Calculated properties

crystal; symmetry; system; functional; remark; surface energy σ [J m⁻²]
MgNi4P2; R-3m; (11-20) surface, 9.4 Å film; DFT-HSE06; doubtful: it includes the strain energy of another functional's geometry; 1.47